Simulation summary

Pb3Se4 (space group No. 55) / DFT (PBEsol) / energy of formation: -0.32 eV/atom